{"compound": "MgZrAu", "space_group": "P4/nmm", "method": "TPSS", "DOS within ~0.2 eV of E_F [states/eV per atom]": 0.357}
{"compound": "NiGe2SeTe2", "space_group": "I4/mmm", "method": "SOGGA11", "remark": "not the ground state; doubtful", "DOS within ~0.2 eV of E_F [states/eV per atom]": 0.578}
{"compound": "MoWIr4Al2", "space_group": "P4/mmm", "system": "fixed MoWIr4Ga2 cell", "method": "DFT-PBEsol", "DOS within ~0.2 eV of E_F [states/eV per atom]": 0.328}
{"compound": "Ni2GeSi", "space_group": "P4/nmm", "method": "TASK", "remark": "doubtful", "DOS within ~0.2 eV of E_F [states/eV per atom]": 0.272}
{"compound": "Pd4Ag5", "space_group": "Immm", "method": "DFT-PBEsol", "DOS within ~0.2 eV of E_F [states/eV per atom]": 0.458, "shear modulus (VRH average) [GPa]": 50.42, "isotropic Young's modulus in the Voigt–Reuss–Hill (VRH) scheme [GPa]": 136.3, "Poisson's ratio (Voigt–Reuss–Hill average)": 0.352, "longitudinal wave velocity of the polycrystalline aggregate [km s⁻¹]": 4.397, "transverse elastic wave velocity in the polycrystal [km s⁻¹]": 2.103}
{"compound": "Au7Ge", "space_group": "Fm-3m", "method": "DFT (LDA)", "remark": "doubtful", "DOS within ~0.2 eV of E_F [states/eV per atom]": 0.322}
{"compound": "V2Mn3CoSi2", "space_group": "R3m", "method": "SG4", "remark": "doubtful: the average over energy may be far from the value at the Fermi level itself, and can even change the other way", "DOS within ~0.2 eV of E_F [states/eV per atom]": 0.362}
{"compound": "TlFeSe2", "space_group": "C2/m", "system": "ε = -3% along [010], all other strain components zero", "method": "v2-sregTM", "remark": "not the ground state; doubtful", "DOS within ~0.2 eV of E_F [states/eV per atom]": 0.720}
{"compound": "In2Te", "space_group": "Fmm2", "system": "under +5.4% shear between [100] and [010]", "method": "revTPSS", "DOS within ~0.2 eV of E_F [states/eV per atom]": 0.330, "mean Fermi velocity ⟨v_F⟩ [10⁵ m/s]": 7.057}
{"compound": "Ir5Cu", "space_group": "P4/mmm", "method": "LAK", "DOS within ~0.2 eV of E_F [states/eV per atom]": 0.901}
{"compound": "Ba2Ru4As3P", "space_group": "Amm2", "method": "rev-vdW-DF2", "DOS within ~0.2 eV of E_F [states/eV per atom]": 0.363}
{"compound": "YPdAl5", "space_group": "P4/mmm", "method": "rVV10", "DOS within ~0.2 eV of E_F [states/eV per atom]": 0.319, "shear modulus (VRH average) [GPa]": 57.93, "isotropic Young's modulus in the Voigt–Reuss–Hill (VRH) scheme [GPa]": 142.3, "elastic stiffness coefficient c11 [GPa]": 183.7, "elastic stiffness coefficient c12 [GPa]": 17.80, "elastic stiffness coefficient c13 [GPa]": 51.33}